{"compound": "MgK2CsF5", "space_group": "Immm", "method": "r²SCAN", "average partial charge on cesium by Bader partitioning [e]": 0.90, "average partial charge on potassium by Bader partitioning [e]": 0.88, "average partial charge on magnesium by Bader partitioning [e]": 1.79, "average partial charge on fluorine by Bader partitioning [e]": -0.89}
{"compound": "Y5TeSe5", "space_group": "C2/m", "method": "r2SCAN+rVV10", "Fermi-level DOS including spin-orbit effects [per eV per atom]": 0.34}
{"compound": "TiTa2Si2", "space_group": "P4/mbm", "method": "r²SCAN", "volume per atom [Å^3/atom]": 15.3}
{"compound": "BiRa2I", "space_group": "R-3m", "method": "r2SCAN+rVV10 shifted to the HSE06 gap", "refractive index perpendicular to the c axis at 589 nm": 2.95, "index of refraction along c at a wavelength of 589 nm": 2.99}